Task: estimate the r2SCAN+rVV10 result for Ga3Al4As7 (R3m) (R3m order with 43% unlike pairs).
Answer: theoretical band gap 1.2 eV

Q: What does PBE give for a freestanding sheet of SSeW (biaxial in-plane strain ε = +3.2%)?
A: The mean electron mass is 0.30 electron masses.

Task: estimate the PBEsol result for monoclinic AgAlTe2 (Pm) (under uniaxial strain of +3% in the [100] direction).
Answer: lattice constant a 7.631 Å, lattice constant b 7.800 Å, lattice constant c 7.280 Å, density 5.980 g/cm³, mean distance to the nearest neighbour 2.703 Å and shortest distance from Te to its first shell of neighbours 2.719 Å

Task: estimate the SevenNet-l3i5 (machine-learned potential) result for trigonal Co2RhRu (P3m1).
Answer: elastic constant C44 74.53 GPa, Poisson's ratio (Hill average) 0.355, longitudinal speed of sound in a polycrystal 5.812 km/s, transverse speed of sound in a polycrystal 2.755 km/s and elastic Debye temperature 395.1 K

Task: estimate the MACE-MPA-0+D3(BJ) (machine-learned potential) result for RbK5Br6 (C2/m).
Answer: volume 36 Å³ per atom

Q: What does PBEsol give for cubic MnTe2 (Pa-3)?
A: The net moment is 1.1 μB per atom.

Task: estimate the rSCAN result for tetragonal ordered Hf0.5Ti0.5SiO4 (I-4m2) (under biaxial strain of +2.4% in the (001) plane, other dimensions fixed).
Answer: theoretical band gap 2.6 eV

Q: What does PBE give for monoclinic Au7O4Tl (C2/m)?
A: The mean electron mass is 0.89 electron masses.